Computed values

With DFT-r2SCAN, we obtain for rhombohedral Li2Pt3 [R-3m, rhombohedral] an atomic volume of 14 Å³ per atom.

Calculations on triclinic PtSi3P2 [P1, triclinic] with r2SCAN+rVV10 yield an atomic volume of 17 Å³ per atom.